First-principles data

At the RPBE//r2SCAN+rVV10 level, the reaction O-Si(OEt)3* + NH2 → O-Si(OEt)2(OCHMe)* + NH3 (hydrogen abstraction by a radical; following O-H* + Si(OEt)4 → O-Si(OEt)3* + EtOH; the grafted Si is bonded to one O of the surface) on α-cristobalite SiO2(101) slab with 4.9 single Si–OH groups per square nanometer of surface (cell area 1.63 nm²) (remark: not checked against measurements; no other adsorption site was searched) shows an energy change on reactant adsorption (adsorbed minus separated) of -0.16 eV.